Calculations on Pb4CdTe5 (space group No. 87) with GFN1-xTB (tight binding) yield a shear modulus (Hill average) of 32.10 GPa, a Young's modulus (Hill average) of 84.24 GPa, an elastic constant C11 of 158.5 GPa, an elastic constant C12 of 28.61 GPa, an elastic constant C13 of 15.79 GPa and an elastic constant C33 of 243.1 GPa. Calculations on Cs2BiOF5 (space group I4mm) with DFT (PBEsol) (remark: doubtful: two programs disagree under PBEsol) yield a volume of 23 Å³ per atom. Calculations on thortveitite-type Sc2Ge2O7 (space group No. 12) with DSH yield a computed band gap of 7.7 eV. With HSE12, we obtain for YVO4 (space group No. 125) (remark: doubtful: it includes the strain energy of another functional's geometry) an energy relative to the I41/amd structure of 101.3 meV/atom. Calculations on ZrRhAuZn (space group No. 119) with r2SCAN meta-GGA (remark: doubtful) yield a resistivity from phonons at 300 K (in the basal plane) of 35.34 μΩ cm, a resistivity from phonons at 300 K (along c) of 54.01 μΩ cm, an electron-phonon coupling constant λ of 0.120 and an electrons' mean free path at 300 K of 25.20 nm. With WC, we obtain for TaV2N (space group No. 12) a density of states within about 0.2 eV of the Fermi level of 0.606 states/eV per atom and a mean Fermi velocity of 3.089 10⁵ m/s. Calculations on Ta4NiPd5 (space group No. 65) with DFT (PBEsol) yield an elastic Debye temperature of 315.9 K. Calculations on Ba4O3 (space group P-43m) with MACE-MPA-0+D3(BJ) (machine-learned potential) yield a volume of 32 Å³ per atom. With MACE-MPA-0 (machine-learned potential), we obtain for TiPH (space group No. 216) (remark: without LO-TO splitting) a highest zone-center phonon frequency of 504 cm⁻¹. Calculations on BaHgAsH (space group P4/nmm) with HSE06 hybrid DFT (remark: doubtful: it relaxed to a cell whose proportions differ from the given one's by over 8%) yield a formation energy of -0.6 eV per atom. With HSE06 hybrid DFT, we obtain for TaTi4C5 (space group No. 87) a computed band gap of 0.0 eV. With MACE-MPA-0 (machine-learned potential), we obtain for Ga3AsSb2 (space group No. 156) (6 GPa) a volume of 25 Å³ per atom. With DFT (PBEsol), we obtain for Ti4MoWC4 (space group No. 6) a formation energy of -0.7 eV per atom. With HSE06+D3, we obtain for H2HgNCl (space group No. 51) a lattice constant a of 6.791 Å, a lattice constant b of 4.383 Å, a lattice constant c of 5.080 Å, a density of 5.536 g/cm³, a mean distance to the nearest neighbour of 1.489 Å and a shortest distance from Hg to its first shell of neighbours of 2.086 Å. In the lab, H2HgNCl (Pmm2) shows a density of 5.7 g/cm³ (powder, direct density measurement). With rMS-RPBEl, we obtain for CaAuZn2Sn (space group No. 107) (lattice fixed to that of CaAuZn2Ge) a density of states within about 0.2 eV of the Fermi level of 0.369 states/eV per atom. Calculations on NiCuTe (space group F-43m) (-3% biaxial strain in the (001) plane, other dimensions held) with DFT (PBEsol) yield a density of states within about 0.2 eV of the Fermi level of 0.456 states/eV per atom, a mean Fermi velocity of 6.597 10⁵ m/s, an energy relative to the unstrained cell of 25.53 meV/atom and a mean in-plane stress, positive in tension of -9.095 GPa.